DFT results

Ba2Pt4AgAs3 (P-4m2) | r²SCAN | mean interband ε2 from 800 to 2500 nm 18
CaMg4Rh (Pmma) | r²SCAN | wavelength (dip in reflectance) 560 nm | reflectance (dip in reflectance) 57 %